First-principles data

At the DFT-PBE level, K₅PS₄Cl₂ (Amm2) shows a CBM effective mass of 0.50 m0.